When TaAlO4 in P-4m2, tetragonal is calculated with PBE (remark: doubtful: it includes the strain energy of another functional's geometry), the ΔH_f is -2.65 eV/atom.
We ran r2SCAN on In2AsSb in R3m (remark: doubtful: it includes the strain energy of another functional's geometry) and found that its ΔH_f is -0.29 eV/atom.
When SnBiSbSe4 in R3m is calculated with optB86b-vdW, the ΔH_f is -0.38 eV/atom.
We ran PBE on WC in P63mc, hexagonal and found that its ΔH_f is 0.42 eV/atom. In the lab, WC (P-6m2) shows a formation enthalpy of -38 kJ/mol (298 K).